compound; system; theory; remark; result
bond-breaking step N2H4* → NH2NH* + hydrogen adatom on molybdenum (110) with a preadsorbed N(CH3)2 density of 2.7 nm⁻²; surface cell area 1.12 nm²; r²SCAN+rVV10//rev-vdW-DF2; not checked against measurements; reaction energy with each species adsorbed separately -1.58 eV
clean (10-10) surface of GaN following HBr adsorption to a coverage of 9.1 molecules/nm²; 0.99 nm² surface cell; r²SCAN+rVV10; a rebuilt layer, which a real surface needn't reach; "mean Bader charge before modification of surface N bonded to 1 H of the added atoms -1.60 e; ⟨q_Bader⟩ after modification, surface N coordinated by 1 added H -1.52 e; avg. N-Ga back bond length, surface before modification, intact bonds, surface N with 1 added H 1.873 Å; mean d(N–Ga) of intact back bonds, post-modification, surface N with 1 added H 1.929 Å"